Simulation summary

Task: estimate the DFT (PBE) result for tetragonal hafnium vanadium nitride Hf₂VN₃ [I4/mmm, tetragonal] (remark: doubtful).
Answer: E_f -1.47 eV per atom

Task: estimate the DFT (PBEsol) result for TiTaC2 [I41/amd].
Answer: E_f -0.87 eV per atom

Task: estimate the r2SCAN meta-GGA result for hexagonal SiC [P6̄m2, hexagonal] (remark: doubtful: it includes the strain energy of another functional's geometry).
Answer: E_f 1.12 eV per atom
Measurements on SiC (β, cubic, F-43m) find a formation enthalpy of -65.3 kJ/mol (298 K).

Task: estimate the PET-OMAD-S (machine-learned potential) result for tetragonal InB₂P₃ [I4̄m2, tetragonal].
Answer: E_f -0.07 eV per atom

Task: estimate the r2SCAN meta-GGA result for trigonal hafnium zirconium nitride HfZr₂N₃ [P3̄m1, trigonal].
Answer: E_f -1.93 eV per atom

Q: What does AM05 give for RhAgCu2 [P4/mmm]?
A: The E_f is 0.12 eV per atom.

Q: What does rev-vdW-DF2 give for trigonal tantalum vanadium germanide TaVGe [P3m1, trigonal] (remark: doubtful: it includes the strain energy of another functional's geometry)?
A: The E_f is 0.13 eV per atom.

Task: estimate the DFT-LDA result for cubic yttrium carbide YC₆ [Pm3̄m, cubic].
Answer: E_f 2.02 eV per atom

Task: estimate the DFT (PBEsol) result for tetragonal ordered Ta₀.₇₅Nb₀.₂₅C [I4/mmm, tetragonal].
Answer: E_f -0.67 eV per atom

Q: What does MACE-MPA-0 (machine-learned potential) give for tetragonal IrRhAl₂ intermetallic [P4/mmm, tetragonal]?
A: The E_f is -1.03 eV per atom.

Q: What does r2SCAN meta-GGA give for tetragonal TiSiC₂ [P4̄m2, tetragonal] (remark: doubtful: it includes the strain energy of another functional's geometry)?
A: The E_f is -0.17 eV per atom.

Q: What does optB86b-vdW give for hexagonal Ni₃CuIn₂ intermetallic [P6̄m2, hexagonal]?
A: The E_f is -0.04 eV per atom.

Q: What does PET-MAD-S 1.6 (machine-learned potential) give for trigonal Al₃N₂As [P3m1, trigonal]?
A: The E_f is -0.90 eV per atom.

Task: estimate the LAK result for trigonal yttrium scandium aluminum nitride YScAlN₃ [P3m1, trigonal].
Answer: E_f -1.60 eV per atom

Q: What does PET-OMAD-S (machine-learned potential) give for trigonal CaMg₂Bi₂ intermetallic [P3̄m1, trigonal]?
A: The E_f is -0.58 eV per atom.

Q: What does DFT (PBEsol) give for orthorhombic ordered Hf₀.₅Ti₀.₅GeSi [F222, orthorhombic]?
A: The E_f is -0.55 eV per atom.

Task: estimate the DFT (PBE) result for tetragonal PtRhCu₂ intermetallic [I4̄m2, tetragonal].
Answer: E_f -0.01 eV per atom

Q: What does r2SCAN meta-GGA give for trigonal Hf₂ZrCN₂ [P3m1, trigonal]?
A: The E_f is -1.69 eV per atom.

Q: What does r2SCAN meta-GGA give for tetragonal In₂BAsSb₂ [I4̄m2, tetragonal]?
A: The E_f is 0.09 eV per atom.

Q: What does DFT (PBE) give for tetragonal tungsten vanadium carbide WVC₂ [P4̄m2, tetragonal]?
A: The E_f is 0.24 eV per atom.

Task: estimate the MACE-MPA-0 (machine-learned potential) result for hexagonal RhRu₃ intermetallic [P6̄m2, hexagonal].
Answer: E_f 0.01 eV per atom

Q: What does r2SCAN meta-GGA give for hexagonal tantalum scandium sulfide TaScS₂ [P6̄m2, hexagonal]?
A: The E_f is -1.13 eV per atom.

Task: estimate the DFT-LDA result for tetragonal Au₂CuAl intermetallic [I4̄m2, tetragonal].
Answer: E_f -0.30 eV per atom

Task: estimate the r2SCAN meta-GGA result for trigonal HgZn₂S₂Te [P3m1, trigonal] (remark: doubtful: it includes the strain energy of another functional's geometry).
Answer: E_f -0.55 eV per atom

Q: What does DFT-LDA give for trigonal SrAlGeH [P3m1, trigonal]?
A: The E_f is -0.62 eV per atom.

Task: estimate the DFT-LDA result for tetragonal Ru₂CuAl intermetallic [I4̄m2, tetragonal].
Answer: E_f -0.08 eV per atom

Q: What does DFT (PBEsol) give for CrB-type LaGa [Cmcm]?
A: The E_f is -0.59 eV per atom.

Q: What does DFT (PBE) give for monoclinic ordered Mg₀.₇₅Zn₀.₂₅Se [Cm, monoclinic]?
A: The E_f is -1.11 eV per atom.

Q: What does DFT (PBEsol) give for orthorhombic IrCu intermetallic [Pmmn, orthorhombic]?
A: The E_f is 0.13 eV per atom.

Task: estimate the r2SCAN+D3(BJ) result for cubic ordered BaTe₀.₇₅S₀.₂₅ [Pm3̄m, cubic].
Answer: E_f -2.16 eV per atom

Q: What does DFT-LDA give for trigonal tantalum molybdenum carbide TaMoC₂ [P3̄m1, trigonal] (remark: doubtful: it includes the strain energy of another functional's geometry)?
A: The E_f is -0.13 eV per atom.

Task: estimate the r2SCAN meta-GGA result for HfMoN2 [P-6m2].
Answer: E_f -0.95 eV per atom